ZrSnSSe3 (P3m1), +2.4% biaxial strain in the (0001) plane, other dimensions held
functional: r2SCAN+rVV10
mean electron effective mass: 0.45 m_e

GeBi₃SbTe₇ (P3m1, no. 156)
functional: optB88-vdW
mean electron effective mass: 0.11 m_e

AlB₅N₆ (Amm2, no. 38), at 4 GPa
functional: GFN1-xTB (tight binding)
mean electron effective mass: 1.12 m_e

Al₄YN₅ (I4/m, no. 87)
functional: DFT-PBEsol
mean electron effective mass: 0.39 m_e